DFT (r2SCAN) gives CaPdSn$_{2}$ (Cmcm) (relaxed using the r2SCAN functional, a the shortest axis and b the longest) an a-axis ρ₀λ figure of merit in the constant-mean-free-path approximation of 20.2 ×10⁻¹⁶ Ω m², a ρ₀λ product along b (constant mean free path approximation) of 19.1 ×10⁻¹⁶ Ω m², a ρ₀λ product along c (constant mean free path approximation) of 15.3 ×10⁻¹⁶ Ω m² and a ρ×λ figure of merit (constant mean free path, from the isotropic average of the conductivity tensor) of 17.9 ×10⁻¹⁶ Ω m².
PBE0-D3(BJ)/SMD//B3LYP-D4 predicts that the aqueous oxidation of the Ge-Ge bond of GeH2(GeH3)-GeH3 (a cluster model of germanium) by H2O2 with F⁻ (3 extra explicit H2O, preassociated etchant at 1 mol/L, concerted oxidation) (remark: this method missed its lab check) has a complexation free energy at 25 °C (reactant complex minus separated reactants) of 20.3 kJ mol⁻¹, a Gibbs energy of the transition state relative to the separated reactants (2 Ge-O bonds form, Ge-Ge breaks, O-O breaks and 2 H transfers, 25 °C) of 148.9 kJ/mol and a free energy of the product complex with respect to the isolated reactants at 25 °C of -302.9 kJ mol⁻¹.